Crystal; Symmetry; Case; Functional; Remark; Surface energy γ [J/m2]
(213̄0) WC-type VN surface; -; -; r2SCAN; -; 3.62
(112̄) GdCr₂SbO₆ surface; Pc, No. 7; -; r2SCAN; may be polar; 1.36
(111) ordered Cs₂NaYOF₅ surface; Fmmm, No. 69; -; r2SCAN+rVV10; -; 0.42
(101̄7) PdCu₄Cd₄In surface; R3m, No. 160; -; r2SCAN; -; 1.05
InO; Pbca; (010) surface; r2SCAN; -; 0.89
(0001) CuZnS₂ surface; R3m, No. 160; -; r2SCAN; -; 0.53
KCuO; Cmcm; (100) surface; r2SCAN; -; 0.34
(001) Al₃SiP₂ON₇ surface; Pm, No. 6; -; r2SCAN; may be polar; 1.95
(101̄1) CuTaSe₂ surface; P6₃mc, No. 186; -; r2SCAN; -; 0.69
(021) Mg₂TiB₆ surface; Pbam, No. 55; -; r2SCAN; -; 2.22
(21̄1̄6) CaNiCo₂O₆ surface; R3̄, No. 148; spin-restricted; r2SCAN+rVV10; -; 1.47
(001) TiCuGe surface; Pnma, No. 62; -; r2SCAN+rVV10; -; 2.04
(211) LaInSb₂ surface; Pnma, No. 62; -; r2SCAN; -; 0.61
(311) Li₃AuZnAlAs₃ surface; C222₁, No. 20; -; r2SCAN; may be polar; 0.54
LiAuSb; F-43m; (311) surface; r2SCAN; -; 0.73
(101̄) ordered In₀.₈Ga₀.₂N surface; P2₁, No. 4; -; r2SCAN+rVV10; -; 1.78
(0001) ScMgB₄ surface; P6/mmm, No. 191; -; r2SCAN; -; 2.03
(110) MgAl₂GeN₄ surface; Pmn2₁, No. 31; -; r2SCAN; -; 2.06
(310) MgIn surface; I4₁/a, No. 88; -; r2SCAN; -; 0.55
(011̄2) NF₃ surface; R3c, No. 161; -; r2SCAN+rVV10; -; 0.06
Si27As4; I-43m; (110) surface; r2SCAN; may be polar; 1.41
(011̄) ordered Ga₂Te₁.₇₅Se₁.₂₅ surface; P1, No. 1; -; r2SCAN+rVV10; -; 0.45
(101̄) ordered CuBTe₀.₅Se₁.₅ surface; P2₁, No. 4; -; r2SCAN; perhaps lowered by a distortion; 0.36
(001) Ag₅In₁₂Sn surface; I422, No. 97; -; r2SCAN; -; 0.50